Formula  Case  Functional  Remark  Result
Ga$_{2}$O$_{3}$ with an amorphous structure  Ga atom (neighbours O at 1.83, 1.85, 1.86 and 1.87 Å; nearest metal Ga at 3.09 Å; 4.55 Å from the defect) at an O vacancy (charge +1; the missing O was bonded to 3 Ga; nearest metals Ga at 1.6 Å, Ga at 1.9 Å, Ga at 2.3 Å, Ga at 3.0 Å and Ga at 3.7 Å)  LAK on r2SCAN geometries  not checked against measurements; a learned potential made the glass; the isotropic part lacks core polarization; this form is never the stable one in HSE06  A$_{iso}$(⁶⁹Ga) 45.2 MHz; smallest-magnitude principal value of the ⁶⁹Ga hyperfine tensor 42.3 MHz; intermediate-magnitude principal component of the gallium-69 hyperfine interaction 42.6 MHz; ⁶⁹Ga hyperfine principal value (largest in magnitude) 50.6 MHz
SiHCl$_{3}$ on the Mo/Si-terminated (110) surface of tetragonal MoSi$_{2}$  -  detailed balance with unit sticking on optB88-vdW//rev-vdW-DF2  the same calculation in rev-vdW-DF2 missed its lab check on binding energies  lg(k$_{des}$/s⁻¹) at T = 200 °C -1.9; lg(k$_{des}$/s⁻¹) at T = 300 °C 1.2; lg(k$_{des}$/s⁻¹) at T = 400 °C 3.4
amorphous InGaZnO4 (cooled at 270 K/ps)  In atom (bonded to 6 O at 2.11 to 2.39 Å), defect-free, quenched sample 3  HSE06 on r2SCAN geometries  such values missed their lab check, which had only other elements; a learned potential made the glass  ¹¹⁵In quadrupolar coupling constant C_Q -239 MHz
Nb-site Al in amorphous NbN  mean over sites  RPBE on r2SCAN geometries  not checked against measurements; a learned potential made the glass; sites were chosen for an easy hop of the host's atom  impurity–vacancy binding energy with a neighboring V_Nb (positive values mean attraction) 0.02 eV; vacancy-mediated migration barrier into an adjacent Nb vacancy 0.60 eV; activation energy of the vacancy hop relative to that of Nb itself (difference in barriers minus vacancy binding) -0.99 eV